Simulation summary

hybrid DFT (HSE06) predicts that wurtzite-structure Zn0.67Mg0.33O with 8.33% of its cation sites occupied by Sr (fully relaxed, single Zn28Mg16Sr4O48 SQS) (remark: not checked against measurements) has a thickness-extensional coupling factor squared, k_t² of 13.5 %.
HSE06 on r2SCAN+rVV10 geometries predicts that Pca21-phase Hf0.5Zr0.5O2 doped with 12.5% Al and 6.25% Ti (cation-site basis) and containing 3.12% compensating O vacancies (O-site basis) (fully relaxed, one Hf13Zr13Al4Ti2O62 SQS, uniform switching through the tetragonal P4_2/nmc structure) (remark: not checked against measurements; a more distorted form of the stress-free polar phase is lower; the tetragonal structure is distorted; the reversed state isn't stable) has a barrier toward the tetragonal phase of 20.9 meV per formula unit.